According to GGA-PBEsol, Ta$_{3}$V$_{4}$ (space group I4/mmm) has a C$_{33}$ of 288.6 GPa, a C$_{44}$ of 39.46 GPa, a VRH Poisson's ratio of 0.389, a polycrystalline longitudinal elastic wave velocity v$_{l}$ of 4.735 km/s, a speed of sound (shear waves, polycrystal) of 2.022 km/s and an elastic Debye temperature θ$_{D}$ of 275.8 K.

According to GGA-PBEsol, KScSSe (space group R3m) has a C$_{33}$ of 86.74 GPa, a C$_{44}$ of 30.86 GPa, a VRH Poisson's ratio of 0.239, a polycrystalline longitudinal elastic wave velocity v$_{l}$ of 5.118 km/s, a speed of sound (shear waves, polycrystal) of 2.996 km/s and an elastic Debye temperature θ$_{D}$ of 343.9 K.

According to BEEF-vdW, WZnAl$_{2}$ (space group I$\bar{4}$m2) has a C$_{33}$ of 286.7 GPa, a C$_{44}$ of 105.4 GPa, a VRH Poisson's ratio of 0.214, a polycrystalline longitudinal elastic wave velocity v$_{l}$ of 5.808 km/s, a speed of sound (shear waves, polycrystal) of 3.502 km/s and an elastic Debye temperature θ$_{D}$ of 468.5 K.

At the r²SCAN level, Sr$_{3}$N$_{2}$ (space group R$\bar{3}$c) shows a C$_{33}$ of 89.83 GPa, a C$_{44}$ of 25.84 GPa, a VRH Poisson's ratio of 0.298, a polycrystalline longitudinal elastic wave velocity v$_{l}$ of 4.711 km/s, a speed of sound (shear waves, polycrystal) of 2.526 km/s and an elastic Debye temperature θ$_{D}$ of 296.9 K.